At the GGA-PBEsol level, orthorhombic MgIr2Sn2 (Pmmn) (remark: without LO-TO splitting) shows an ω_max(Γ) of 299 1/cm.

At the Stillinger-Weber (force field) level, tetragonal Hg4S3Se (P-4m2) shows an average volume per atom of 25.8 A^3/atom.

At the SevenNet-0 (machine-learned potential) level, orthorhombic RuFeNi4 (Pmmm) shows an arithmetic mean of the Voigt and Reuss shear moduli of 57.48 GPa, a Young's modulus (Voigt–Reuss–Hill average) of 158.9 GPa, a Poisson's ratio (Hill) of 0.382, a speed of sound (longitudinal, polycrystalline) of 5.672 km s⁻¹, an aggregate shear-wave velocity V_S of 2.478 km s⁻¹ and a Θ_D (elastic) of 368.3 K.

At the rev-vdW-DF2 level, orthorhombic Bi2WO6 (Aea2) (-2% biaxial strain parallel to (100)) shows a calculated band-gap energy of 2.15 eV.